Calculated properties

formula, theory, formation energy [eV/atom]
pyrite-type magnesium ditelluride, r2SCAN+rVV10, -0.7